r²SCAN predicts that HfZr2N (C2) (-0.5% uniaxial strain along [100]) has a longest distance from Hf to its first shell of neighbours of 2.237 Å and a mean transverse strain of 0.152 %.
r²SCAN gives ordered Hf₀.₅Ti₀.₅PdW (Imm2) (+1.5% uniaxial strain along [010]) a longest distance from Hf to its first shell of neighbours of 3.273 Å and a mean transverse strain of -0.401 %.
r²SCAN predicts that polar orthorhombic HfO₂ (Pca2₁) has a longest distance from Hf to its first shell of neighbours of 2.234 Å.
r²SCAN predicts that Cu₃Au₃Ti₂ZrHf₃ (Cmm2) (+2.4% uniaxial strain along [001]) has a longest distance from Hf to its first shell of neighbours of 3.454 Å and a mean transverse strain of -0.905 %.